Simulation summary

At the transition-state theory on rev-vdW-DF2//r2SCAN+rVV10 level, the reaction O-H* + LaCp3 → O-La(C5H5)2* + CpH (LaCp3 = tris(cyclopentadienyl)lanthanum) at a full inhibitor layer of butanethiol (bound by BuSH + OH* → C4H9S* + H2O; 3.3 per nm²) on OH-terminated amorphous HfO₂ (6.7 OH nm⁻²) (surface cell area 1.19 nm², p = 10 Pa) (remark: not checked against measurements; one patch of a glass that a learned potential made; the inhibitors move aside, over an unknown barrier; with estimated vibrations) shows an Arrhenius activation energy of the surface reaction starting from the adsorbed state at 250 °C of 1.73 eV, a log10 k_fwd (k_fwd in s⁻¹, adsorbed reactant) at 250 °C of -3.5, a lg(k_rev/s⁻¹), T = 250 °C of 9.8 and a log10 of the reaction probability at 250 °C of -13.5.